First-principles data

At the LAK level, MnP-type PdGe (space group Pnma) shows a mean density of states in a window of roughly ±0.4 eV centred on EF of 0.247 states/eV per atom. According to DFT-PBEsol, CdInGaSe4 (space group P222) (remark: doubtful) has an orientationally averaged electronic relative permittivity εr,∞ of 8.033 and a polarization-averaged long-wavelength refractive index of 2.834. At the r2SCAN+D3(BJ) level, a 2D sheet of HfSeS (space group Cm) (2 layers) shows a theoretical band gap of 1.2 eV. At the PET-OMat-S (machine-learned potential) level, Sn2SiGe3 (space group Cm) shows a lowest Γ-point phonon frequency excluding acoustic modes (imaginary reported as negative) of 60.58 cm-1. At the DFT (LDA) level, beta-ZrSi (space group Cmcm) (remark: doubtful) shows an average Fermi velocity of 4.858 10⁵ m/s. According to rev-vdW-DF2, MgPt2Al (space group P21) (remark: doubtful: it includes the strain energy of another functional's geometry) has an E_form of -0.8 eV/atom. At the DFT-PBE level, WPt3 (space group I4/mmm) shows a cell volume per atom of 16 A^3/atom. At the DFT-PBEsol level, a Ga_In center in chalcopyrite CuInSe2 (1 in 8) shows a cell parameter a of 5.749 Å, a c of 11.54 Å, a mean distance between the dopant and its 4 nearest neighbours of 2.464 Å and a ΔV/V (per-atom volumes) of -1.411 %. At the HSE06@PBE level, a 2D sheet of InAlS3 (space group Cm) (2 layers) shows a theoretical band gap of 2.0 eV. According to PW91, HgZnSe2O8 (space group Pm) has an electron effective mass m* of 0.29 m0. At the PBE+D3(BJ) level, a 2D sheet of 2H-TaS2 (3 layers) shows a cleavage energy of 0.6 J m⁻². At the DFT (LDA) level, the (001) surface of Pb3SSe2 (space group Immm) (19.2 Å film) (remark: doubtful: it includes the strain energy of another functional's geometry) shows a surface energy of 0.5 J m⁻². According to optB88-vdW, a neutral v_Nb center in NbWAl6 (space group P4/mmm) (32-atom cell, from the pure elements) (remark: doubtful: it includes the strain energy of another functional's geometry) has a formation enthalpy of 1.9 eV. At the DFT-PBEsol level, Bi substituting for Hf (next to 3 C and 3 N) in Hf2ZrCN2 (space group P3m1) (1 in 8) shows a mean density of states in a window of roughly ±0.4 eV centred on EF of 0.253 states/eV per atom. At the optB88-vdW level, a Sb_Se center in pyrite-type PdSe2 (1 in 16) shows a mean density of states in a window of roughly ±0.4 eV centred on EF of 0.556 states/eV per atom. According to SevenNet-l3i5 (machine-learned potential), a neutral Va_V center (4-fold site) in VCoNiSi3 (space group R3m) (36-atom cell, from the pure elements) has a formation enthalpy of 1.3 eV.